DFT results

[PBEsol on rescaled r2SCAN geometries] Ru in P63/mmc, cleavage through a sheet of Co on Ru sites in the (0001) plane, 7.9 Co per nm² or 1 per 2 primitive cells of the plane, neutral cell, cut between atomic planes 2.13 Å apart (remark: not checked against measurements; may be of another magnetic state): change in rigid work of separation per Co atom relative to the pure crystal = -0.23 eV, ideal cleavage strength (rigid separation, estimated at the opening where the r2SCAN stress peaks) = 40.1 GPa, estimated change in peak cohesive stress (σ_max − σ_max,pure)/σ_max,pure at the r2SCAN peak-traction opening = -4.7 %